Compound  Space group  Case  Theory  Strain normal to the (0001) plane [%]
SnSSe  P-3m1, no. 164  +1% (0001) biaxial strain  PBE+D3(BJ)  -1.061
CaPd5  P6/mmm  +0.8% biaxial strain in the (0001) plane  PBEsol  -0.580
ScInO3  R3c  -3% biaxial strain in the (0001) plane  PBE  3.004
Mo<sub>3</sub>C<sub>2</sub>P  R32, no. 155  +2% (0001) biaxial strain  PBE  -1.104
Mo<sub>2</sub>S<sub>2</sub>SeTe  P3m1, no. 156  +0.5% (0001) biaxial strain  rVV10  -0.253
AlAg  R-3m, no. 166  +2.4% (0001) biaxial strain  PBEsol  -1.499
ReO<sub>3</sub> (rhenium(VI) oxide)  P6<sub>3</sub>22, no. 182  +3% (0001) biaxial strain  PBEsol  -2.104
AlBN2  P3m1  -2.4% biaxial strain in the (0001) plane  PBEsol  0.836
ordered MoS<sub>1.25</sub>Se<sub>0.75</sub>  P3m1, no. 156  +1% (0001) biaxial strain  rev-vdW-DF2  -0.496
rhombohedral CePbAl<sub>2</sub>O<sub>6</sub>  R32, #155  -1.2% isotropic strain within the (0001) plane  PBE  0.644
Co<sub>6</sub>Fe  R-3m, no. 166  +0.75% (0001) biaxial strain  PBEsol  -0.417
C3Si2  R3m  +1.5% biaxial strain in the (0001) plane  PBEsol  -0.330
Zr<sub>2</sub>CN  R-3m, no. 166  +1% (0001) biaxial strain  PBEsol  -0.641
CdHgCs<sub>4</sub>Te<sub>2</sub>  R-3m, no. 166  -2% (0001) biaxial strain  PBE  1.106
Sn2Re2S7Se  P3m1  +1% biaxial strain in the (0001) plane  PBE+D3(BJ)  -0.385
LaRu3Si2  P6/mmm  +2.4% biaxial strain in the (0001) plane  PBEsol  -3.853
ordered In<sub>0.5</sub>Ga<sub>0.5</sub>S  P-6m2, no. 187  +2% (0001) biaxial strain  PBE+D3(BJ)  -1.266
Bi<sub>8</sub>Te<sub>9</sub>  R-3m, no. 166  +1% (0001) biaxial strain  r2SCAN+D3(BJ)  -1.169
Sn<sub>3</sub>ZrSe<sub>8</sub>  P-3m1, no. 164  +0.75% (0001) biaxial strain  rVV10  -0.714
SnCd<sub>2</sub>GeO<sub>6</sub>  R3, no. 146  +0.8% (0001) biaxial strain  PBE  -0.710
ordered Hf<sub>0.5</sub>Zr<sub>0.5</sub>  P-6m2, no. 187  +1% (0001) biaxial strain  PBEsol  -0.739
2H-carborundum  P6<sub>3</sub>mc, no. 186  -1.5% (0001) biaxial strain  r2SCAN  0.267
pilsenite (Bi<sub>4</sub>Te<sub>3</sub>)  -  +1.5% (0001) biaxial strain  PBE  -1.828
Al<sub>2</sub>LuYO<sub>6</sub>  P-3m1, no. 164  -1.2% (0001) biaxial strain  PBEsol  1.281